Computed values

1. Al8SbAs7 in #216, Be_Al, ordered alloy, 16e Wyckoff site, mixed As3Sb1 coordination shell, average bond length 2.49 Å: DD-RSH-CAM distance from the Be atom to its nearest neighbour, As (charge 0) 2.28 Å, displacement of the Be atom from the lattice site (charge 0) 0.09 Å, distance from the Be atom to its nearest neighbour, As (charge -1) 2.30 Å, displacement of the Be atom from the lattice site (charge -1) 0.02 Å